Compound  Case  Functional  Nearest-neighbour distance from the molecule's C to surface Ru [angstrom]  Nearest-neighbour distance from the molecule's O to surface Ru [angstrom]  Maximum C-O bond strain in the molecule on adsorption [%]  Bader charge of the adsorbate [e]
clean (0001) surface of ruthenium  acetone adsorbed, slab cell with a surface area of 1.01 nm²  r2SCAN+rVV10  2.13  2.16  17  -0.61